DFT results

Within r2SCAN, Mo12PtGe3 (space group Pmmm, #47) is found to have a Re(ε) at 633 nm of -0.34 and an imaginary part of the dielectric function at 633 nm of 38.